Simulation summary

elemental silicon in Fd-3m, S interstitial at the perfect 60° dislocation, Burgers vector 1/2⟨110⟩, line along ⟨110⟩, glide plane (111), core structure: glide set, with a 5/7 ring and its core atoms paired along the line, one defect per 15.4 Å of line by DFT (r2SCAN) (remark: this method missed its lab check) -> binding energy to the dislocation (positive = attractive) at a Fermi level 0.21 eV above the VBM 2.73 eV, binding energy to the dislocation (positive = attractive) at a Fermi level 0.34 eV above the VBM 2.73 eV